[DFT (PBEsol)] MgK₂H₂F₂ (space group I4/mmm): me* = 0.68 m_e
[DFT (PBEsol)] Zn₃Hg₂S₅ (space group Cm), neutral V_{S} (site 4 of 5), 30-site supercell, all Δμ = 0 relative to the elemental phases: defect formation energy = 2.23 eV
[DFT (PBEsol)] AlNi, (110) slab, approximately 8 Å thick, with Fe on the outermost Al sites: total magnetic moment per atom = 0.90 μ_B/atom
[DFT (PBE)] Al₄Tl₄P₄SbAs₃ (space group P3m1): ΔE_mix vs. P3m1 TlAlPAs and P3m1 TlAlPSb = 5.351 meV atom⁻¹
[DFT (PBEsol)] CaRb₂H₄, (001) slab, approximately 15 Å thick, with Cl on the outermost H sites: distance between the outermost atomic planes = 12.74 Å, dNN between a substituted site and the rest of the film = 2.738 Å
[DFT (PBEsol)] InAlN2 (space group R3m), (11-20) surface, 5.0 Å film: ionization energy = 4.97 eV
[DFT (PBEsol)] (10-10)-oriented AcN surface (space group P6₃mc), 3.7 Å slab: ionization energy = 2.03 eV
[DFT (PBE)] Ga5AlAs6 (space group Cm), (010) surface, 12.2 Å film: ionization energy = 5.00 eV
[r2SCAN meta-GGA] (010)-oriented GeSc₂SeTe₃ surface (space group Imm2), 8.7 Å slab: electron affinity χ = 4.16 eV
[DFT (PBE)] Ni2GeSi (space group P21/m): ΔEf = -0.39 eV atom⁻¹
[r2SCAN meta-GGA] ScMg₂ (space group P6₃/mmc), neutral V_{Mg}, supercell size: 24 atoms: average outward displacement of the defect's nearest neighbors = -0.003 Å, max. displacement of host atoms = 0.040 Å
[DFT (PBEsol)] Zn4TeSe2S (space group P-42m) (remark: doubtful): mean high-frequency relative permittivity = 7.675, mean long-wavelength refractive index = 2.770
[DFT-LDA] Sc₄As₃P (space group Pm-3m): VRH shear modulus G = 63.45 GPa, Hill-averaged Young's modulus = 157.5 GPa, maximum phonon frequency at Γ (simulation cell) = 287.0 cm^-1, ΔE_mix vs. Fm-3m ScAs and Fm-3m ScP = 8.095 meV atom⁻¹, ν (Hill average) = 0.241, longitudinal sound speed in the polycrystalline material = 6.226 km/s
[DFT (PBE)] La₄Se₃S (space group Pm-3m), I_{S}, 1 of 4 replaced: mean density of states in a window of roughly ±0.4 eV centred on EF = 0.637 states/eV per atom
[rVV10] Mo₂W₂S₅Se₃ (space group P3m1), neutral V_{Mo} (site 2 of 2), supercell size: 36 atoms (remark: doubtful): total magnetization of the cell = 0.159 μB, maximum spin magnetic moment on a single atom = 0.047 μB
[optB88-vdW] (100)-oriented Nb₂AsP surface (space group Imm2), 8.4 Å slab: work function Φ = 4.87 eV